Calculated properties

Q: What does r²SCAN ΔSCF on HSE06 geometries give for an O atom (bonded to 1 Ga at 1.91 Å and 2 Hf at 2.08 to 2.19 Å; 1.0 Å into the amorphous HfO2 from the interface at the Ga face (0001) of GaN) in a stack of GaN(0001)–HfO$_{2}$ interface structure (remark: atoms' shifts narrowly missed their lab check; one small model of the interface)?
A: The core-level O 1s binding-energy shift (relative to the mean line inside the amorphous HfO2) is 0.28 eV.

Task: estimate the LAK ΔSCF on r²SCAN geometries result for an O atom (neighbours In at 2.06 Å (which has 5 O), In at 2.13 Å (6 O), In at 2.15 Å (5 O); 2.97 Å from the defect) at an O vacancy (charge +2; the missing O was bonded to 1 In and 2 Ga; nearest metals In at 2.1 Å, Ga at 2.6 Å, Ga at 2.7 Å, Zn at 3.2 Å and In at 3.3 Å) in amorphous In-Ga-Zn oxide (In:Ga:Zn = 2:1:1) (remark: not checked against measurements; a learned potential made the glass; without the cell's charged background, about 0.2 eV higher per unit of positive charge).
Answer: core-level O 1s binding-energy shift (relative to its element's mean in the defect-free film) -1.01 eV